Simulation summary

Task: estimate the HSE06-D3(BJ)//r²SCAN+rVV10 result for the etch step (*Si)3SiH + HBr(g) → (*Si)2SiHBr + *SiH (HBr breaking the Si-Si back bond) on Si(111) with every top Si atom bearing a single H (1.15 nm² slab cell) (remark: not checked against measurements).
Answer: adsorption energy before reaction (negative if bound) -0.20 eV and reaction energy (from the separated reactants to the product) -0.08 eV

Task: estimate the r²SCAN+rVV10 result for the reaction O-Mo(NtBu)2(NMe2)* + H2S → O-Mo(NtBu)2(SH)* + HNMe2 (co-reactant's ligand exchange; following O-H* + Mo(NtBu)2(NMe2)2 → O-Mo(NtBu)2(NMe2)* + HNMe2; the grafted Mo is bonded to one O of the surface) on α-cristobalite SiO2(101) surface with a single-silanol density of 4.9 nm⁻² (in-plane supercell area 1.63 nm²) (remark: not checked against measurements).
Answer: adsorption energy before reaction (negative if bound) -0.46 eV, reaction energy (from the separated reactants to the separated products) 0.04 eV, reaction energy (from the separated reactants to the separated products, at the best site found) -0.23 eV, reaction energy (from the separated reactants to the adsorbed products, before desorption) -0.46 eV and desorption energy of the gaseous product 0.50 eV

Task: estimate the HSE06-D3(BJ)//r²SCAN+rVV10 with a ωB97M-V cluster correction result for the etch step H2O2(g) → H2O (near the surface, with no covalent bond to it) + O (on the site's own Ge and its neighbour Si), with the surface's Ge-Si (the named bond) parted (the first reaction of H2O2 near the Ge-Si dimer bond of (*Si)2(*SiH)GeH) on Si0.5Ge0.5(100)-(2×1), with one H on each dimer atom (initial first coordination shell of one Si: H at 1.49 Å and Ge at 2.38, 2.39, 2.44 Å, in-plane cell area 1.22 nm²) (remark: not checked against measurements; one random arrangement of the alloy).
Answer: adsorption energy before reaction (negative if bound) -0.24 eV and reaction energy (from the separated reactants to the product) -4.80 eV